- tetragonal Ca2 In1 Pd4 Sb3 (space group No. 115), neutral $\mathrm{Vac_{Sb}}$ center (4-fold site), 30-atom supercell, elemental reference states: PET-OMAD-S (machine-learned potential) ΔE$_{f}$ 2.17 eV
- hexagonal Lu1 P1 Pt1 (space group No. 187), (11$\bar{2}$0) surface, 8.1 Å thin film: r²SCAN+SOC surface energy σ 1.56 J/m^2